Computed values

Cs₂PbTe₂ (Ibam)
functional: HSE06 hybrid DFT
formation energy: -0.90 eV/atom

Pd₅PbSb (P4/mmm)
functional: BEEF-vdW
formation energy: -0.33 eV/atom

TiVO3 (R3c)
functional: DFT-LDA
remark: not the ground state; doubtful: it includes the strain energy of another functional's geometry
formation energy: -2.88 eV/atom

MnFeCoNi₉ (P4mm)
functional: r2SCAN meta-GGA
remark: doubtful: it includes the strain energy of another functional's geometry
formation energy: -0.11 eV/atom

Au₃AlSbAs (P2₁/m)
functional: DFT (PBEsol)
formation energy: -0.10 eV/atom

Ru₃Ir₂Co₂ (R3̄m)
functional: DFT-LDA
remark: doubtful: it includes the strain energy of another functional's geometry
formation energy: 0.14 eV/atom

USn (P4/mmm)
functional: optB88-vdW
remark: doubtful: it includes the strain energy of another functional's geometry
formation energy: 0.10 eV/atom

IrCo₄Ni₂ (R3m)
functional: BEEF-vdW
remark: doubtful: it includes the strain energy of another functional's geometry
formation energy: 0.08 eV/atom

BaSr2CdSb2O (I4mm)
functional: SCAN
remark: doubtful: it includes the strain energy of another functional's geometry
formation energy: -1.37 eV/atom

CrMg₃ (I4/mmm)
functional: PET-OMat-S (machine-learned potential)
formation energy: 0.28 eV/atom

Rh4NiAg5 (P3m1)
functional: r2SCAN+rVV10
remark: doubtful: it includes the strain energy of another functional's geometry
formation energy: 0.17 eV/atom

LaAu₂Li₂ (I4/mmm)
functional: MACE-MPA-0 (machine-learned potential)
formation energy: -0.64 eV/atom

Pb₄Zn₂S₃Se₃ (C2/m)
functional: DFT (PBEsol)
formation energy: -0.47 eV/atom

BiScOS2 (P4/nmm)
functional: MACE-MPA-0 (machine-learned potential)
formation energy: -1.44 eV/atom

HfZn (P4/nmm)
functional: HSE06 hybrid DFT
remark: doubtful: it includes the strain energy of another functional's geometry
formation energy: -0.14 eV/atom

Mg4Sb2N (I4/mmm)
functional: PBEsol+D3(BJ)
remark: doubtful: it includes the strain energy of another functional's geometry
formation energy: -0.56 eV/atom

YB2C2 (P4/mbm)
functional: optB88-vdW
remark: doubtful: it includes the strain energy of another functional's geometry
formation energy: -0.56 eV/atom

VCoGe (P4̄3m)
functional: PET-OMat-S (machine-learned potential)
formation energy: -0.14 eV/atom

InYPo₂ (R3̄m)
functional: PET-MAD-S 1.6 (machine-learned potential)
formation energy: -0.88 eV/atom

W₂S₃Se (R3m), R3m atomic arrangement with 15% mixed pairs
functional: rVV10
formation energy: -0.78 eV/atom

AgAu₄PbSn₂ (Pmm2)
functional: SG4
formation energy: -0.03 eV/atom

Ti₄Co₂AgIn₄ (P2/m)
functional: BEEF-vdW
formation energy: -0.18 eV/atom

Ca4Ag4Bi3Sb (I4mm)
functional: HSE06 hybrid DFT
formation energy: -0.67 eV/atom

Ba₂Sc₃GaO₈ (P3)
functional: r2SCAN meta-GGA
formation energy: -3.15 eV/atom

MnFe₄Pt₃Ni₄ (Pmmm)
functional: HSE06 hybrid DFT
remark: doubtful: it relaxed to a cell whose proportions differ from the given one's by over 8%
formation energy: -0.44 eV/atom

W₂CoNiAl₄ (P4mm)
functional: PET-OMat-S (machine-learned potential)
formation energy: -0.26 eV/atom

NiAgSn₆ (P3)
functional: DFT (PBEsol)
formation energy: -0.03 eV/atom

Hf2Co3Ni4 (C2/m)
functional: r2SCAN meta-GGA
remark: doubtful: it includes the strain energy of another functional's geometry
formation energy: -0.37 eV/atom

Na₂H₄InO₄Br (P4/nmm)
functional: HSE06 hybrid DFT
formation energy: -1.38 eV/atom

Ti₃Pt (Pm3̄m)
functional: SevenNet-l3i5 (machine-learned potential)
formation energy: -0.57 eV/atom

InAl₃N₂Sb₂ (Cmm2)
functional: BEEF-vdW
formation energy: -0.26 eV/atom

CaAgBi (P6₃/mmc)
functional: rMS-RPBEl
formation energy: -0.56 eV/atom